Calculated properties

gaseous MoCpBr2⁻, triplet, anion of: dibromo(cyclopentadienyl)molybdenum by ωB97X-D3(BJ) -> Hirshfeld partial charge on molybdenum 0.27 e, Cp ligand charge (Hirshfeld) -0.41 e, Hirshfeld atomic charge of each Br -0.43 e, integrated spin density on the Mo atom (Hirshfeld partitioning) 1.59, Hirshfeld spin on Cp 0.20, Hirshfeld spin density on each bromine atom 0.10